formula & space group & method & density [g/cm3] & formation energy with respect to competing phases [meV per atom] & E$_{coh}$ per atom [eV/atom] & DOS(E$_F$) [per eV per atom] \\
\hline
ThCr2Si2-type Co$_2$S$_2$Tl & I4/mmm & GGA-PBE & 7.04 & 61 & 3.99 & 0.61 \\